compound  symmetry  case  functional  remark  result
triclinic Ga3AlY4O12  P-1  -  SCAN0  doubtful: it includes the strain energy of another functional's geometry  formation energy referenced to the Pnma phases of YGaO3 and YAlO3 4.407 meV per atom
AlSn4  Ccce  (001) surface, 9.9 Å film  HSE06 hybrid DFT  doubtful: it includes the strain energy of another functional's geometry  specific surface energy 0.41 J m-2
monoclinic Al5GaAs4Sb2  P2  neutral Ga self-interstitial, 24-atom supercell, referenced to the pure elements  AM05  doubtful: it includes the strain energy of another functional's geometry  E_f 1.90 eV
CaPtAs  Pmc21  (110) surface, 3.9 Å film  r2SCAN meta-GGA  -  nearest-neighbor distance averaged over all atoms 2.559 Å; slab thickness between the outermost nuclei 3.621 Å; closest atom–atom distance 2.415 Å